{"formula": "O interstitial near the SiO2–Si(110) interface", "case": "0.5 Å into the Si from interface 2, bonded to 2 Si at charge 0", "xc": "HISS", "remark": "one site in one model; shallow levels aren't counted", "most stable charge state over the full Si bandgap [e]": 0.00}
{"formula": "O interstitial near the interfaces of a HfO2/SiO2/Si(110) gate stack", "case": "4.1 Å into the amorphous HfO2 from interface 3, the second interface of SiO2 with HfO2, bonded to 2 Hf + 1 O at charge 0, bonded to 3 Hf at charge -2", "xc": "HISS", "remark": "one site in one model; shallow levels aren't counted; the defect moves or rebonds away from this site; its depth differs with its charge", "most stable charge state over the full Si bandgap [e]": -2}
{"formula": "a regular Si-Si bond with added H and OH near the interface of Si4O5N2 on Si(001)", "case": "1.0 Å into the Si from interface 1", "xc": "HISS", "remark": "one site in one model; shallow levels aren't counted; a lower structure may be missing", "most stable charge state over the full Si bandgap [e]": 0.00}
{"formula": "N vacancy complexed with added hydrogen near the interface of a Si2N2O film with its Si(001) substrate", "case": "0.2 Å into the Si from interface 1", "xc": "HSE06", "remark": "one site in one model; shallow levels aren't counted; the defect moves or rebonds away from this site; includes a wider rearrangement of the stack", "most stable charge state over the full Si bandgap [e]": 0.00}
{"formula": "B occupying a lattice site of Si with additional H near the interface between a film of HfO2 and its Si(001) substrate", "case": "3.1 Å into the Si from interface 1, the upper (001) face of Si against HfO2", "xc": "HSE06", "remark": "one site in one model; shallow levels aren't counted; the passivant doesn't stay bonded at the defect; its depth differs with its charge", "most stable charge state over the full Si bandgap [e]": 0.00}